Simulation summary

formula & space group & system & method & remark & surface energy [J/m2] \\
\hline
Mg$_2$In$_7$ (0001) & P$\bar{3}$1m, no. 162 & 7.3 Å thick layer & BEEF-vdW & doubtful: it includes the strain energy of another functional's geometry & 0.3 \\
YSc$_2$In$_2$N$_5$ (110) & I4/mmm, no. 139 & 9.3 Å thick layer & PET-OMAD-S (machine-learned potential) & - & 1.0 \\
In$_3$PAs$_2$ (10$\bar{1}$0) & P$\bar{3}$m1, no. 164 & 13.7 Å thick layer & optB86b-vdW & doubtful: it includes the strain energy of another functional's geometry & 0.8 \\
Ca2ScOsO6 & P21/c & (010) surface, 8.4 Å film & r²SCAN & not the ground state & 1.6 \\
ZnGePAs (010) & Cc, no. 9 & 7.8 Å thick layer & r²SCAN & - & 0.8 \\
Zr$_3$Co$_2$Cu$_3$ (10$\bar{1}$0) & P$\bar{6}$2m, no. 189 & 17.0 Å thick layer & HSE06 & doubtful: it includes the strain energy of another functional's geometry & 2.2 \\
Cs$_2$NbBr$_2$I$_4$ (110) & C2/m, no. 12 & 13.6 Å thick layer & PET-OMat-S (machine-learned potential) & - & 0.1 \\
BaCu$_2$GaS$_4$ (100) & I$\bar{4}$2m, no. 121 & 9.5 Å thick layer & PBEsol & doubtful: the cell's symmetry or starting geometry may have kept it from a lower structure & 0.4 \\
RaF2 & Fm-3m & (311) surface, 9.5 Å film & r2SCAN+SOC & - & 0.7 \\
InAl$_2$NP$_2$ (100) & Imm2, no. 44 & 7.5 Å thick layer & LDA & doubtful: it includes the strain energy of another functional's geometry & 1.1 \\
Sr2InReO6 & P21/c & (010) surface, 11.5 Å film & r²SCAN & - & 1.3 \\
CaPd$_3$Au$_2$ (0001) & R$\bar{3}$m, no. 166 & 7.0 Å thick layer & PET-OMat-S (machine-learned potential) & - & 0.9 \\
In$_4$GaAs$_2$Sb$_3$ (100) & I$\bar{4}$m2, no. 119 & 8.9 Å thick layer & PBEsol & - & 0.5 \\
tetrataenite (FeNi) & - & (110) facet, 8.7 Å thick layer & EAM (force field) & - & 1.7 \\
Ru$_3$RhPt$_2$ (11$\bar{2}$0) & P3m1, no. 156 & 8.1 Å thick layer & HSE03 & doubtful: it includes the strain energy of another functional's geometry & 2.9 \\
ordered Ba$_{0.5}$Ca$_{0.5}$Au (110) & Fm$\bar{3}$m, no. 225 & 8.0 Å thick layer & LDA & - & 0.8 \\
ordered YTe$_{0.5}$Se$_{0.5}$ (110) & P4mm, no. 99 & 14.5 Å thick layer & r²SCAN & - & 0.4 \\
VW$_2$Si$_6$ (001) & C222, no. 21 & 12.9 Å thick layer & HISS & doubtful: it includes the strain energy of another functional's geometry & 2.5 \\
SrCuMnTe3 & P21/m & (010) surface, 8.3 Å film & r2SCAN+rVV10 & doubtful: it includes the strain energy of another functional's geometry & 0.5 \\
dinickel boride (Ni$_2$B) & Pnma, no. 62 & (010) facet, 9.6 Å thick layer & HSE06 & doubtful: it includes the strain energy of another functional's geometry & 2.3 \\
Ti$_3$Sn (100) & I4/mmm, no. 139 & 8.0 Å thick layer & PBEsol & - & 1.8 \\
ordered PbS$_{0.75}$Se$_{0.25}$ (010) & P2$_1$/m, no. 11 & 10.5 Å thick layer & HSE06 & - & 0.4 \\
Sc$_5$Bi$_4$Se (001) & I4/mmm, no. 139 & 14.6 Å thick layer & r²SCAN & - & 0.5 \\
YSc2Pd3 & P4/mmm & (110) surface, 7.1 Å film & HSE06 & doubtful: it includes the strain energy of another functional's geometry & 1.2 \\
ScZr$_2$In$_3$ (010) & Cmmm, no. 65 & 13.3 Å thick layer & PBEsol & - & 1.5 \\
PdCuAl$_2$ (110) & Fm$\bar{3}$m, no. 225 & 8.5 Å thick layer & r²SCAN & - & 1.3 \\
F3Li2Rb & Immm & (100) surface, 9.6 Å thick & r2SCAN+SOC & - & 0.5 \\
Sr$_2$CaGa$_2$Ge$_2$ (010) & Immm, no. 71 & 4.6 Å thick layer & optB88-vdW & doubtful: it includes the strain energy of another functional's geometry & 0.9 \\
TaPtCuZn (110) & F$\bar{4}$3m, no. 216 & 17.4 Å thick layer & OFR2 & doubtful: it includes the strain energy of another functional's geometry & 2.0 \\
Fe$_2$Al (001) & I4$_1$/amd, no. 141 & 22.3 Å thick layer & PET-OMat-S (machine-learned potential) & - & 1.6 \\
Zr$_4$SnPN$_2$ (11$\bar{2}$0) & P$\bar{6}$m2, no. 187 & 5.0 Å thick layer & PBEsol & - & 1.8 \\
Sr$_2$CuP$_2$O$_8$ (001) & C2/m, no. 12 & 6.3 Å thick layer & optB88-vdW & not the ground state; doubtful: it includes the strain energy of another functional's geometry & 0.6 \\